First-principles data

Formula	System	Theory	Remark	Result
Ta in fcc Rh at the Σ = 11 symmetric tilt boundary, GB plane (113), rotation axis [1-10]	substituting for Rh 1.3 Å from the boundary plane, one solute atom per 0.84 nm²	DFT (r2SCAN)	this method missed its lab check	segregation energy from a substitutional site in bulk Rh (negative if bound) -0.02 eV
Co at the Rh(111)/TiN(111) coincidence interface with Ti-terminated TiN	one solute atom per 1.00 nm², matched at 16:13 surface cells, rotated by 13.9°, TiN strained by -0.4% and -0.4%	DFT (PBEsol)	not checked against measurements; an idealized interface, with no sites tried inside the TiN	segregation energy from a substitutional site in bulk Rh (negative if bound) (most stable site) -0.07 eV
Ni at the coincidence interface of Rh(111) with β-Si3N4(0001)	substituting for Rh 3.3 Å from the interface plane, one solute atom per 1.56 nm², matched at 25:3 surface cells, rotated by 30°, Si3N4 strained by 2% and 2%	DFT (r2SCAN)	not checked against measurements; an idealized interface, with no sites tried inside the Si3N4	segregation energy from a substitutional site in bulk Rh (negative if bound) -0.17 eV
Cl at the Rh(111)/α-quartz SiO2(0001) coincidence interface with O-terminated SiO2	one solute atom per 0.81 nm², matched at 13:4 surface cells, rotated by 13.9°, SiO2 strained by -1.5% and -1.5%	DFT (r2SCAN)	not checked against measurements; an idealized interface, with no sites tried inside the SiO2; a lower, rearranged form isn't counted	segregation energy from a substitutional site in bulk Rh (negative if bound) (most stable site) -3.00 eV